Simulation summary

## YV2Ge2 [I4/mmm]
PET-OMat-S (machine-learned potential) results
min. optical phonon freq. at Γ (imag. as negative): 124.4 cm⁻¹

## ordered Zr0.5Hf0.5Ga3 [P4/mmm]
PET-OMat-S (machine-learned potential) results
min. optical phonon freq. at Γ (imag. as negative): 70.49 cm⁻¹

## Cd3ZnS2Te2 [R3m]
GGA-PBEsol results
min. optical phonon freq. at Γ (imag. as negative): 24.64 cm⁻¹

## Nb3Ta4Mo [P4/mmm]
PET-OMat-S (machine-learned potential) results
min. optical phonon freq. at Γ (imag. as negative): 33.75 cm⁻¹

## Ag2Cu2InSn [I4mm], cell parameters taken from Pd2Cu2InSn
HSE06 hybrid DFT results
min. optical phonon freq. at Γ (imag. as negative): 72.20 cm⁻¹

## CdO (cadmium oxide) [Fm-3m], +1.6% (001) biaxial strain, out-of-plane dimension fixed
HSE06 hybrid DFT results
min. optical phonon freq. at Γ (imag. as negative): 205.1 cm⁻¹

## TiSe2 (titanium diselenide) [P63mc], +1.6% (0001) biaxial strain, out-of-plane dimension fixed
optB88-vdW results
min. optical phonon freq. at Γ (imag. as negative): 27.35 cm⁻¹

## rock salt barium oxide [Fm-3m], under biaxial strain of -1% in the (001) plane
rigid-ion Morse (force field) results
min. optical phonon freq. at Γ (imag. as negative): 264.3 cm⁻¹